Task: estimate the RPBE ΔSCF on r2SCAN+rVV10 geometries result for a C atom (in C6H5CoO; bonded to O and Co, and to Pt of the surface) of the adsorbed product of the step CoCp(CO)2 → Co(C5H5)(CO)* + CO* on bare Pt(111) slab (0.94 nm⁻² coverage) (remark: not checked against measurements; not fully relaxed in its magnetic state; the product may have lower forms).
Answer: C 1s binding energy shift vs. C bound to O and Co in gaseous CpCo(CO)2 (adsorbate-free surface's work function added) -1.39 eV

Task: estimate the r2SCAN ΔSCF on r2SCAN+rVV10 geometries result for a C atom (in C16H42N4Zr; bonded to 2 H, N and C; one of 8 alike) of reacted Zr(NEt2)4 (turned into C16H42N4Zr (with H2 from the slab, on O)) on α-cristobalite SiO2(101) with 4.9 single silanols per nm² (coverage 0.61 per nm²) (remark: not checked against measurements; other products may be lower).
Answer: core-level C 1s binding-energy shift (relative to C bonded to 2 H, N and C in gaseous Zr(NEt2)4, a mean over 8 such atoms) 0.96 eV, initial-state part of the C 1s shift (relative to C bonded to 2 H, N and C in gaseous Zr(NEt2)4, a mean over 8 such atoms) 1.56 eV and final-state (screening) part of the C 1s shift (relative to C bonded to 2 H, N and C in gaseous Zr(NEt2)4, a mean over 8 such atoms) -0.60 eV

Q: What does PBEsol ΔSCF on r2SCAN+rVV10 geometries give for a C atom (in C6H18N3Ti; bonded to 3 H and N; one of 6 alike) of the adsorbed product of the step Ge-H* + Ti(NMe2)4 → Ge-Ti(NMe2)3* + HNMe2 on Ge(100)-(2×1):H with H–Ge–Ge–H dimers (0.78 nm⁻² coverage) (remark: not checked against measurements; the product may have lower forms)?
A: The C 1s core-level shift referenced to C with 3 H neighbours and one N neighbour in Ti(NMe2)4 vapour, averaged over 8 such atoms is 0.03 eV.

Task: estimate the PBEsol ΔSCF on r2SCAN+rVV10 geometries result for a C atom (bonded to 3 H and N; one of 10 alike) of intact adsorbed Ta(NMe2)5 on amorphous InGaZnO4 with 6.9 OH per nm² (coverage 0.86 per nm²) (remark: not checked against measurements; one small patch, and a learned potential made the glass; the surface is metastable, as it has a lower form; at best metastable, as a reacted form is lower).
Answer: C 1s XPS binding-energy shift relative to C bonded to 3 H and N in gas-phase pentakis(dimethylamino)tantalum -0.88 eV